With PBEsol, we obtain for a (11-20)-oriented surface of SrSbAsO6 in P312 (10.2 Å film) a valence band maximum below the vacuum level of 7.21 eV. Calculations on TaV2Mn3 in P4/mmm with HSE06 (remark: doubtful: it includes the strain energy of another functional's geometry) yield a formation energy per atom of 0.45 eV per atom. Calculations on the (11-20) surface of CoAu2CuSn4 in P3m1 (10.3 Å film) with HSE06 (remark: doubtful: it includes the strain energy of another functional's geometry) yield a surface formation energy of 0.95 J m⁻². With r²SCAN+rVV10, we obtain for substitutional mercury on the silver site (Hg(Ag)) in Rb2AgBr3 in Pnma (1 in 8) (remark: doubtful: it includes the strain energy of another functional's geometry) a substitutional energy of 0.94 eV. Calculations on YLu2Ni3In3 in Amm2 with r²SCAN yield a mean density of states in a window of roughly ±0.4 eV centred on E_F of 0.641 states/eV per atom and an alloy formation enthalpy from the P-62m parent compounds YNiIn and LuNiIn of 1.777 meV/atom. Calculations on the (010) surface of W6Mo in Fmmm (8.9 Å film) with r²SCAN yield a mean NN distance of 2.675 Å, a slab thickness between the outermost nuclei of 6.579 Å and a shortest interatomic distance of 2.662 Å. With PBEsol+D3(BJ), we obtain for a neutral vacant tellurium site (Va(Te)) (site 1 of 6) in MgHg2Te3 in P3m1 (48-atom cell) a calculated energy gap between occupied and unoccupied states of 0.147 eV. Calculations on RbLiH2Br2Cl2 in C2 with r²SCAN yield an isotropic aggregate V_S of 1.536 km s⁻¹ and an elastic-constant Debye temperature T_D of 173.8 K. Calculations on a neutral palladium-on-aluminum antisite (Pd(Al)) in NbPd5Al in P4/mmm (28-atom cell, from the pure elements) with SG4 (remark: doubtful: it includes the strain energy of another functional's geometry) yield an E_f of 2.34 eV. With PET-OMat-S (machine-learned potential), we obtain for substitutional tantalum on the niobium site (Ta(Nb)) in Nb3Mo4 in R-3 (1 in 12) a substitutional energy of -0.17 eV. Calculations on a thin film exposing the (11-20) face of BaCdOS (about 8 Å thick (on the ordered crystal's own axes), with Pb for the outermost Ba) with SG4 yield a valence band maximum below the vacuum level of 5.40 eV. Calculations on substitutional silicon on the nitrogen site (Si(N)) (next to 3 In and 1 Sc) in Sc2In3AlN6 in P31m (1 in 18) with PBEsol (remark: doubtful: the moment doesn't fit the electron count, so bands are partly filled on this k-mesh) yield a total spin moment m_s of the cell of 0.776 μ_B and a maximum local spin moment of 0.123 μ_B.